Relaxed structures from a DFT study of N on O's site near the interface of SiO2 on the polar faces of GaN

They can include metastable forms and reference structures, such as a clean host or a free molecule. Learned potentials proposed many of the starting structures, and made any amorphous part.

A periodic cell (Ga158H12N151O145Si66, net moment 1 μB), relaxed in HSE06:
532
Lattice="11.0371 11.4701 0 -11.9201 11.4701 0 0.483 -0.349 25.1699" pbc="T T T"
N -9.174 8.861 0.446
N 2.303 8.861 0.448
N -3.02 7.217 0.514
N -3.462 18.688 0.512
N -6.886 11.127 0.616
N 4.592 11.126 0.616
N -2.099 4.196 0.709
N 3.223 5.744 0.723
N 0.119 6.492 0.727
N -6.068 8.023 0.699
N 5.41 8.024 0.697
N -2.539 15.666 0.706
N 2.782 17.214 0.723
N -0.322 17.963 0.725
N -0.77 9.575 0.834
N -5.673 16.362 0.751
N 5.805 16.362 0.754
N -1.211 21.046 0.832
N -1.168 1.201 0.915
N 1.008 3.48 0.857
N -3.76 10.364 0.857
N 7.718 10.365 0.857
N -10.03 11.943 0.855
N 1.447 11.941 0.859
N -1.609 12.671 0.915
N -4.725 13.407 0.907
N 6.754 13.407 0.909
N 0.568 14.949 0.858
N -7.812 14.202 0.972
N 3.667 14.202 0.975
Ga -7.406 9.36 1.227
Ga 4.072 9.36 1.226
Ga -3.467 5.445 1.27
Ga 1.881 7.074 1.272
Ga -1.225 7.747 1.26
Ga -4.281 8.558 1.332
Ga 7.198 8.558 1.33
Ga -10.45 10.101 1.321
Ga 1.028 10.099 1.325
Ga -3.908 16.916 1.267
Ga 1.44 18.544 1.27
Ga -1.666 19.218 1.258
Ga -2.504 2.444 1.444
Ga 2.762 4.006 1.44
Ga -0.357 4.751 1.369
Ga 4.997 6.214 1.375
Ga -5.164 11.595 1.395
Ga 6.314 11.595 1.395
Ga -8.203 12.364 1.361
Ga 3.275 12.364 1.362
Ga -2.945 13.915 1.442
Ga 2.321 15.476 1.442
Ga -0.798 16.221 1.367
Ga 4.555 17.684 1.378
Ga 0.562 1.714 1.504
Ga -2.025 10.901 1.499
Ga 9.454 10.901 1.498
Ga 0.12 13.184 1.505
Ga -6.043 14.667 1.529
Ga 5.436 14.667 1.532
N -1.231 7.784 3.248
N -7.39 9.326 3.225
N 4.088 9.326 3.225
N -1.672 19.255 3.246
N -0.335 4.733 3.325
N -3.423 5.505 3.259
N -6.495 6.265 3.317
N 4.983 6.265 3.315
N 1.896 7.056 3.253
N -4.291 8.544 3.283
N 7.187 8.544 3.281
N -10.459 10.079 3.282
N 1.019 10.078 3.285
N -8.245 12.369 3.338
N 3.234 12.369 3.339
N -0.776 16.203 3.323
N -3.864 16.975 3.256
N 1.455 18.526 3.252
N 0.58 1.686 3.423
N 2.763 3.987 3.372
N -2.064 10.854 3.421
N 9.415 10.854 3.42
N -5.171 11.599 3.352
N 6.307 11.599 3.352
N 0.139 13.156 3.424
N -2.971 13.917 3.392
N 8.507 13.917 3.394
N -6.055 14.67 3.441
N 5.424 14.67 3.444
N 2.322 15.457 3.373
Ga 3.213 5.779 3.949
Ga 0.117 6.531 3.905
Ga -2.975 7.269 3.939
Ga -6.067 8.058 3.925
Ga 5.411 8.058 3.924
Ga -9.133 8.824 3.932
Ga 2.346 8.824 3.933
Ga -0.739 9.548 3.948
Ga -0.324 18.001 3.903
Ga -3.416 18.739 3.936
Ga -1.18 21.019 3.946
Ga -1.193 1.178 4.026
Ga 0.997 3.483 3.998
Ga -2.107 4.249 3.965
Ga -5.166 5.006 3.982
Ga -3.845 10.323 3.972
Ga 7.633 10.323 3.972
Ga -6.938 11.087 3.963
Ga 4.541 11.087 3.964
Ga -10.012 11.855 3.966
Ga 1.467 11.855 3.968
Ga -1.635 12.649 4.026
Ga -4.732 13.379 4.011
Ga 6.746 13.379 4.013
Ga -7.84 14.158 4.003
Ga 3.639 14.158 4.006
Ga 0.555 14.953 3.998
Ga -2.548 15.72 3.962
Ga -5.607 16.476 3.979
Ga 2.772 17.249 3.95
N 0.995 3.466 5.928
N -2.111 4.249 5.915
N 3.226 5.767 5.893
N 0.124 6.526 5.877
N -2.976 7.28 5.901
N -6.055 8.053 5.896
N 5.423 8.053 5.895
N -9.13 8.831 5.893
N 2.349 8.831 5.894
N -0.733 9.559 5.9
N -3.845 10.325 5.926
N 7.634 10.326 5.925
N -6.935 11.092 5.926
N 4.544 11.092 5.927
N -10.027 11.854 5.919
N 1.452 11.854 5.92
N -4.748 13.389 5.945
N 6.73 13.388 5.948
N 0.554 14.936 5.928
N -2.551 15.718 5.911
N -5.618 16.476 5.924
N 5.861 16.476 5.928
N 2.785 17.237 5.895
N -0.316 17.995 5.875
N -3.416 18.75 5.897
N -1.174 21.03 5.898
N -1.636 12.636 5.971
N 9.842 12.636 5.972
N -7.845 14.167 5.952
N 3.634 14.166 5.955
Ga -0.333 4.735 6.528
Ga 1.904 7.041 6.502
Ga -1.211 7.793 6.535
Ga -2.066 10.821 6.543
Ga 9.412 10.82 6.543
Ga -2.983 13.926 6.534
Ga 8.495 13.925 6.536
Ga -0.775 16.205 6.527
Ga 1.463 18.511 6.502
Ga -1.651 19.263 6.531
Ga 0.593 1.675 6.563
Ga 2.748 3.998 6.553
Ga -3.428 5.512 6.591
Ga 4.982 6.274 6.567
Ga -4.293 8.549 6.568
Ga 7.186 8.549 6.565
Ga -7.368 9.313 6.572
Ga 4.11 9.313 6.572
Ga 1.013 10.083 6.572
Ga -5.166 11.601 6.565
Ga 6.313 11.6 6.567
Ga -8.271 12.366 6.553
Ga 3.208 12.365 6.555
Ga 0.152 13.145 6.564
Ga -6.064 14.69 6.552
Ga 5.415 14.69 6.555
Ga 2.307 15.468 6.554
Ga -3.869 16.981 6.585
Ga 4.54 17.744 6.57
Ga 0.572 21.553 6.571
N 1.925 7.043 8.429
N 1.485 18.514 8.429
N 0.606 1.667 8.519
N 2.716 4.009 8.493
N -0.341 4.714 8.471
N 4.987 6.269 8.529
N -1.218 7.796 8.489
N -4.283 8.555 8.532
N 7.197 8.555 8.528
N -7.353 9.313 8.547
N 4.125 9.313 8.547
N 1.013 10.09 8.547
N -2.046 10.808 8.492
N 9.433 10.807 8.493
N -5.157 11.606 8.52
N 6.322 11.605 8.524
N -8.279 12.37 8.503
N 3.201 12.369 8.507
N 0.164 13.137 8.519
N -3 13.922 8.46
N 8.477 13.923 8.463
N -6.078 14.697 8.498
N 5.402 14.697 8.502
N 2.275 15.479 8.494
N -0.781 16.184 8.469
N -3.891 16.975 8.546
N 4.546 17.74 8.533
N -1.657 19.266 8.483
N 0.573 21.56 8.546
N -3.449 5.508 8.554
Ga 0.156 6.518 8.996
Ga -1.653 12.641 9.007
Ga 9.825 12.641 9.006
Ga -0.284 17.988 8.994
Ga -2.109 4.22 9.123
Ga 2.33 8.793 9.135
Ga -6.934 11.131 9.118
Ga 4.546 11.131 9.122
Ga -4.758 13.417 9.123
Ga 6.721 13.414 9.128
Ga -7.872 14.197 9.055
Ga 3.606 14.197 9.058
Ga -2.55 15.689 9.121
Ga 1.89 20.264 9.136
Ga 0.974 3.459 9.179
Ga 3.213 5.771 9.171
Ga -2.97 7.282 9.194
Ga -6.019 8.023 9.201
Ga 5.462 8.022 9.196
Ga -0.733 9.542 9.202
Ga -3.807 10.339 9.161
Ga 7.673 10.336 9.166
Ga -10.014 11.863 9.22
Ga 1.464 11.863 9.222
Ga 0.532 14.929 9.18
Ga -5.657 16.453 9.233
Ga 5.82 16.453 9.237
Ga 2.771 17.241 9.172
Ga -3.409 18.749 9.184
Ga -1.173 21.01 9.199
N 0.218 6.519 10.861
N -1.688 12.652 10.883
N 9.792 12.655 10.882
N -7.935 14.227 10.939
N 3.544 14.226 10.941
N -0.22 17.988 10.859
N -2.126 4.205 11.061
N 3.224 5.764 11.094
N 2.369 8.799 11.083
N -3.739 10.367 11.108
N 7.742 10.364 11.115
N -6.946 11.149 11.101
N 4.535 11.147 11.108
N -4.797 13.425 11.07
N 6.68 13.421 11.077
N -2.566 15.673 11.058
N 2.783 17.235 11.095
N -3.409 18.732 11.149
N 1.93 20.27 11.084
N 0.894 3.429 11.2
N -2.972 7.27 11.172
N -5.996 8.05 11.22
N 5.48 8.046 11.211
N -0.69 9.485 11.242
N 0.452 14.898 11.201
N -5.706 16.424 11.246
N -1.129 20.954 11.24
N -9.991 11.875 11.276
N 1.486 11.874 11.278
N 5.772 16.424 11.25
Ga -7.352 9.339 11.46
Ga 4.125 9.335 11.453
Ga -0.379 4.842 11.597
Ga 8.478 13.884 11.649
Ga -0.821 16.312 11.596
Ga 0.436 1.574 11.686
Ga -1.133 7.595 11.659
Ga -1.941 10.908 11.666
Ga 9.541 10.908 11.658
Ga -5.122 11.63 11.688
Ga 6.359 11.623 11.703
Ga -8.174 12.516 11.724
Ga 3.303 12.516 11.725
Ga -0.009 13.042 11.689
Ga -3 13.884 11.651
Ga -6.202 14.588 11.714
Ga 5.275 14.587 11.717
Ga -1.577 19.061 11.653
Ga 2.714 3.996 11.778
Ga -3.462 5.448 11.764
Ga 1.891 6.998 11.773
Ga 2.271 15.468 11.78
Ga -3.901 16.92 11.759
Ga 1.449 18.469 11.773
Ga 4.91 6.265 11.949
Ga -4.211 8.621 11.878
Ga 7.267 8.601 11.889
Ga 1.093 10.032 11.914
Ga 0.653 21.502 11.915
Ga 4.468 17.737 11.955
O -0.855 6.041 13.049
O -1.299 17.513 13.046
O -0.961 11.804 13.169
O 10.526 11.805 13.165
O -7.045 13.528 13.199
O 4.427 13.532 13.203
H 2.722 3.93 13.308
H 1.671 6.939 13.287
H 2.277 15.405 13.309
H 1.228 18.411 13.287
O -5.273 11.322 13.43
O -2.972 13.465 13.413
O 8.515 13.47 13.414
O 6.199 11.346 13.454
O -3.736 16.772 13.548
O -3.294 5.305 13.554
O -4.082 8.955 13.668
O -9.998 9.775 13.66
O 1.475 9.766 13.659
O 4.788 6.401 13.775
N 7.432 8.853 13.755
O 4.336 17.852 13.78
Si -1.877 5.579 14.239
Si -2.093 12.404 14.237
Si 9.399 12.41 14.23
Si -2.321 17.05 14.237
Si -4.406 10.373 14.388
Si 7.057 10.409 14.432
O -2.978 11.13 14.727
O 8.511 11.129 14.717
Si -6.97 13.896 14.804
Si 4.495 13.909 14.806
O 3.151 8.074 14.923
Si -9.096 9.496 14.949
O -5.87 15.104 14.88
O 5.606 15.108 14.882
O 2.711 19.547 14.92
O -1.339 4.254 14.965
Si 2.373 9.489 14.95
O -7.931 10.634 14.972
O 3.531 10.636 14.98
O -1.786 15.721 14.958
Si 3.926 6.67 15.114
Si 3.478 18.141 15.117
O 2.818 5.48 15.304
O -1.864 6.823 15.274
O -8.419 14.383 15.327
O 3.048 14.401 15.321
O 2.358 16.963 15.317
O -2.299 18.288 15.279
O -0.888 1.684 15.45
O -1.336 13.154 15.451
O 0.976 3.506 15.684
O -5.369 10.256 15.698
O 6.087 10.289 15.733
O -6.504 12.67 15.732
O 4.944 12.685 15.747
O 0.526 14.98 15.688
Si -0.589 3.206 15.931
Si 2.488 4.025 15.923
Si -1.039 14.677 15.93
Si 2.033 15.504 15.929
O -4.112 5.832 16.034
Si -6.737 11.082 15.976
Si 4.705 11.101 15.996
O -4.553 17.301 16.031
Si -5.149 15.777 16.168
Si 6.329 15.778 16.169
O 1.513 9.558 16.302
O 1.085 21.042 16.303
Si -2.964 6.934 16.44
Si -3.405 18.403 16.438
O -6.699 6.768 16.53
O 4.783 6.771 16.528
O -3.295 8.508 16.668
O 8.186 8.503 16.694
O -4.027 14.758 16.711
O 7.455 14.759 16.705
O -0.989 9.858 16.864
O -1.423 21.321 16.857
O -6.301 15.907 17.303
O 5.18 15.906 17.307
O -1.137 3.336 17.466
O 2.619 4.125 17.506
Si -2.465 9.638 17.497
Si 0.483 9.581 17.514
Si 9.026 9.634 17.505
O -7.224 10.803 17.491
O 4.213 10.816 17.505
O -1.582 14.81 17.466
O 2.174 15.592 17.513
Si 0.048 21.052 17.512
O -3.375 10.96 17.689
O 8.12 10.96 17.689
Si 5.269 5.929 17.849
O -2.368 6.454 17.863
Si 4.825 17.398 17.851
O -2.807 17.912 17.86
Si -2.665 3.193 18.045
Si -3.108 14.665 18.049
O 0.524 8.159 18.309
O 0.092 19.627 18.301
O -10.587 10.786 18.535
O 0.899 10.786 18.532
O -4.879 6.42 18.683
O 6.601 6.419 18.682
O -3.35 13.28 18.825
O 8.12 13.281 18.821
Si 2.749 4.863 18.916
O 4.062 5.818 18.911
Si 2.304 16.332 18.921
O 3.619 17.284 18.915
O -2.107 9.191 19.017
O 9.396 9.199 19.024
Si -7.035 11.281 19.025
Si 4.438 11.281 19.038
Si -3.909 11.779 18.998
Si 7.572 11.775 18.994
O -3.124 4.352 19.09
Si -3.347 5.959 19.058
O -3.568 15.82 19.098
Si -3.787 17.428 19.057
O 1.46 5.793 19.213
O -5.495 11.732 19.164
O 5.985 11.714 19.15
O 1.017 17.264 19.218
O -7.923 12.614 19.28
O 3.566 12.621 19.307
Si 0.988 7.291 19.599
Si 0.548 18.764 19.597
O 2.914 3.645 19.943
O -7.449 10.035 20.003
O 4.028 10.034 20.014
O 2.467 15.116 19.952
Si -10.723 11.326 20.063
Si 0.753 11.323 20.06
O 2.263 8.037 20.248
O 1.824 19.51 20.245
O 1.653 1.394 20.277
O -3.321 11.08 20.342
O 8.161 11.083 20.341
O 1.208 12.861 20.279
Si -8.787 13.56 20.281
Si 2.685 13.563 20.296
O -2.881 6.614 20.449
Si -2.045 10.099 20.363
Si 9.441 10.106 20.371
O -3.321 18.09 20.445
O -0.779 11.09 20.489
O 10.704 11.099 20.505
O -0.694 18.608 20.648
O -0.253 7.128 20.65
Si -8.605 9.367 20.939
Si 2.868 9.365 20.944
O -9.788 10.46 21.048
O 1.684 10.457 21.049
Si -1.716 7.358 21.293
Si -2.157 18.834 21.291
O -2.003 8.943 21.475
O -2.446 20.418 21.48
O -7.958 13.657 21.661
O 3.503 13.663 21.683
O -6.567 11.516 22.352
O 4.912 11.522 22.35
O -8.232 8.926 22.464
O 3.242 8.926 22.468
O -1.833 6.757 22.817
Si -7.09 12.953 22.808
Si 4.384 12.955 22.815
O -2.275 18.229 22.815
O -5.749 8.966 23.426
O 5.726 8.967 23.424
O 4.933 4.5 23.503
O 1.134 7.649 23.527
O 4.494 15.974 23.502
O 0.697 19.12 23.524
O -1.687 2.242 23.625
O -3.112 4.42 23.648
O -0.419 4.607 23.553
O 2.337 5.047 23.57
O -5.886 13.725 23.575
O -2.125 13.713 23.622
O 5.589 13.726 23.582
O -3.553 15.89 23.646
O -0.86 16.08 23.551
O 1.897 16.517 23.57
O 1.121 1.182 23.747
O -4.505 6.573 23.665
O 6.973 6.573 23.663
O 0.682 12.653 23.749
O 4.274 6.925 23.819
O -3.16 8.642 23.84
O 8.315 8.643 23.841
Si 2.301 8.7 23.79
Ga -5.875 10.706 23.793
O -1.57 10.658 23.846
Ga 5.603 10.707 23.791
O 9.907 10.657 23.846
O -4.131 11.227 23.826
O 7.347 11.227 23.826
O 3.832 18.397 23.82
Si 1.864 20.171 23.785
Ga 0.774 5.9 23.937
Si -2.952 7.058 23.945
O -9.812 10.203 23.881
O 1.66 10.201 23.884
Ga 0.334 17.372 23.935
Si -3.394 18.528 23.942
O -8.224 12.517 23.952
O 3.258 12.507 23.962
Ga -5.314 15.483 23.968
Ga 6.165 15.484 23.972
Ga -0.624 0.898 24.11
Si -1.683 3.778 24.055
Si 3.784 5.394 24.097
Si -5.741 7.566 24.1
Si 5.737 7.567 24.099
Ga -1.064 12.368 24.11
Si -2.124 15.249 24.053
Si 3.343 16.864 24.097
Si -3.034 10.173 24.26
Si 8.443 10.173 24.26
Si 1.875 11.749 24.271
Si -9.602 11.751 24.267
H 1.501 3.075 25.006
H -0.342 9.348 24.99
H 1.061 14.544 25.006
H -0.784 20.819 24.988
H -4.27 13.022 25.053
H 7.208 13.023 25.055
H -7.249 13.868 25.128
H 4.233 13.869 25.132
